DFT results

DFT-r2SCAN run on Zr2Ni2P3 (C2/m) finished: volumetric mass density = 6.19 g/cm^3, E_compound − E_competing phases = 30 meV/atom, cohesive energy Ec = 5.54 eV atom⁻¹, density of states at the Fermi level = 0.36 per eV per atom
DFT-r2SCAN run on ordered Mg0.2Hg0.4Cd0.4Te (I-4m2) finished: volumetric mass density = 6.11 g/cm^3, E_compound − E_competing phases = 4 meV/atom, cohesive energy Ec = 2.13 eV atom⁻¹
r²SCAN+U run on Na4CoO3 (Cc) finished: volumetric mass density = 2.85 g/cm^3, E_compound − E_competing phases = 0 meV/atom
DFT-r2SCAN run on In2SiO5 (I41/amd) finished: volumetric mass density = 5.36 g/cm^3, E_compound − E_competing phases = 64 meV/atom, cohesive energy Ec = 5.18 eV atom⁻¹
DFT-r2SCAN run on L21 Co2NbAl finished: volumetric mass density = 7.56 g/cm^3, E_compound − E_competing phases = -123 meV/atom, cohesive energy Ec = 5.31 eV atom⁻¹, density of states at the Fermi level = 0.20 per eV per atom
DFT-r2SCAN run on Hf4ZrN6 (Cmcm) finished: volumetric mass density = 11.27 g/cm^3, E_compound − E_competing phases = 24 meV/atom, cohesive energy Ec = 7.37 eV atom⁻¹, density of states at the Fermi level = 0.23 per eV per atom
DFT-r2SCAN run on CuGeAsS (Pmn21) finished: volumetric mass density = 5.02 g/cm^3, E_compound − E_competing phases = -15 meV/atom, cohesive energy Ec = 3.66 eV atom⁻¹
r²SCAN+U run on BaCuInF7 (C2/c) finished: volumetric mass density = 5.25 g/cm^3, E_compound − E_competing phases = 10 meV/atom
DFT-r2SCAN run on perovskite SrOsO3 (Pnma) finished: volumetric mass density = 8.78 g/cm^3, E_compound − E_competing phases = 70 meV/atom, cohesive energy Ec = 5.62 eV atom⁻¹, density of states at the Fermi level = 0.22 per eV per atom
r²SCAN+rVV10 run on TaTe3 (Cmcm) finished: volumetric mass density = 8.71 g/cm^3, E_compound − E_competing phases = 15 meV/atom, cohesive energy Ec = 4.29 eV atom⁻¹, density of states at the Fermi level = 0.43 per eV per atom
DFT-r2SCAN run on BaBi2O4 (C2/m) finished: volumetric mass density = 6.83 g/cm^3, E_compound − E_competing phases = -29 meV/atom, cohesive energy Ec = 4.40 eV atom⁻¹
DFT-r2SCAN run on rhombohedral Cu9S5 finished: volumetric mass density = 5.90 g/cm^3, E_compound − E_competing phases = 70 meV/atom, cohesive energy Ec = 3.73 eV atom⁻¹, density of states at the Fermi level = 0.33 per eV per atom [expt.: Cu9S5 (digenite): density = 5.546 g/cm³ (298 K, specific gravity)]
DFT-r2SCAN run on MgCr2Se4 (C2/m) finished: volumetric mass density = 5.05 g/cm^3, E_compound − E_competing phases = 15 meV/atom, cohesive energy Ec = 3.71 eV atom⁻¹
r²SCAN+rVV10 run on InZr2Se4 (P2/m) finished: volumetric mass density = 5.22 g/cm^3, E_compound − E_competing phases = 40 meV/atom, cohesive energy Ec = 4.94 eV atom⁻¹, density of states at the Fermi level = 0.36 per eV per atom
r²SCAN+D4 run on Si2S (Cmcm) finished: volumetric mass density = 2.29 g/cm^3, E_compound − E_competing phases = 102 meV/atom
optB86b-vdW run on Mg5In3 (Cmmm) finished: volumetric mass density = 4.26 g/cm^3, E_compound − E_competing phases = 0 meV/atom, density of states at the Fermi level = 0.40 per eV per atom
DFT-r2SCAN run on Sc2CO (R-3m) finished: volumetric mass density = 4.09 g/cm^3, E_compound − E_competing phases = 20 meV/atom, cohesive energy Ec = 6.75 eV atom⁻¹, density of states at the Fermi level = 0.02 per eV per atom
DFT-r2SCAN run on Ho2Mg3Ni2 (Cmmm) finished: volumetric mass density = 5.86 g/cm^3, E_compound − E_competing phases = -4 meV/atom, density of states at the Fermi level = 0.58 per eV per atom
r²SCAN+rVV10 run on GeS2 (Pa-3) finished: volumetric mass density = 4.28 g/cm^3, E_compound − E_competing phases = 421 meV/atom, cohesive energy Ec = 3.38 eV atom⁻¹, density of states at the Fermi level = 0.43 per eV per atom [expt.: GeS2 (orthorhombic, Fdd2): density = 2.94 g/cm³ (287 K); GeS2 (phase not stated): cohesive energy = 3.63 eV per atom (heats of formation)]
DFT-r2SCAN run on body-centered cubic Mo finished: volumetric mass density = 10.14 g/cm^3, E_compound − E_competing phases = -2 meV/atom, density of states at the Fermi level = 0.56 per eV per atom [expt.: density = 10.2 g/cm³ (bc cubic, 293 K)]
DFT-r2SCAN run on Mn3Fe5 (Cmmm) finished: volumetric mass density = 7.47 g/cm^3, E_compound − E_competing phases = 83 meV/atom, cohesive energy Ec = 4.04 eV atom⁻¹, density of states at the Fermi level = 0.63 per eV per atom
DFT-r2SCAN run on Mn4FeAl5 (P4/mmm) finished: volumetric mass density = 4.99 g/cm^3, E_compound − E_competing phases = 12 meV/atom, cohesive energy Ec = 3.85 eV atom⁻¹, density of states at the Fermi level = 0.46 per eV per atom
rev-vdW-DF2 run on Ge2Se3 (R-3m) finished: volumetric mass density = 5.69 g/cm^3, E_compound − E_competing phases = 23 meV/atom, density of states at the Fermi level = 0.48 per eV per atom
DFT-r2SCAN run on Y4GaS3 (I4/mmm) finished: volumetric mass density = 4.84 g/cm^3, E_compound − E_competing phases = -9 meV/atom, cohesive energy Ec = 5.45 eV atom⁻¹, density of states at the Fermi level = 0.23 per eV per atom
DFT-r2SCAN run on Na2SrO2 (P-3m1) finished: volumetric mass density = 3.66 g/cm^3, E_compound − E_competing phases = 16 meV/atom, cohesive energy Ec = 3.91 eV atom⁻¹
DFT-r2SCAN run on rock-salt SnTe (Fm-3m) finished: volumetric mass density = 6.33 g/cm^3, cohesive energy Ec = 3.03 eV atom⁻¹ [expt.: density = 6.45 g/cm³ (298 K), cohesive energy = 568 kJ/mol (heats of formation)]
DFT-r2SCAN run on KAlTe2 (I4/mcm) finished: volumetric mass density = 4.07 g/cm^3, E_compound − E_competing phases = -68 meV/atom, cohesive energy Ec = 3.21 eV atom⁻¹
DFT-r2SCAN run on Ni3PtAl4 (P4/mmm) finished: volumetric mass density = 8.01 g/cm^3, E_compound − E_competing phases = 37 meV/atom, cohesive energy Ec = 5.00 eV atom⁻¹, density of states at the Fermi level = 0.39 per eV per atom
DFT-r2SCAN run on RhSbAs (P21), spin polarization neglected finished: volumetric mass density = 8.38 g/cm^3, cohesive energy Ec = 4.12 eV atom⁻¹ [expt.: RhSbAs (arsenopyrite, P21/c): density = 8.55 g/cm³ (298 K)]
DFT-r2SCAN run on Pd5B3 (I4/mcm) finished: volumetric mass density = 10.24 g/cm^3, E_compound − E_competing phases = 243 meV/atom, cohesive energy Ec = 4.90 eV atom⁻¹, density of states at the Fermi level = 0.40 per eV per atom
DFT-r2SCAN run on Y11Ge10 (I4/mmm) finished: volumetric mass density = 5.76 g/cm^3, E_compound − E_competing phases = 24 meV/atom, cohesive energy Ec = 4.97 eV atom⁻¹, density of states at the Fermi level = 0.38 per eV per atom
DFT-r2SCAN run on Pt2Al3 (P-3m1) finished: volumetric mass density = 9.82 g/cm^3, E_compound − E_competing phases = -59 meV/atom, cohesive energy Ec = 5.51 eV atom⁻¹, density of states at the Fermi level = 0.17 per eV per atom [expt.: Pt2Al3 (phase not stated): density = 9.862 g/cm³ (phase stable below 1794 K, X-ray)]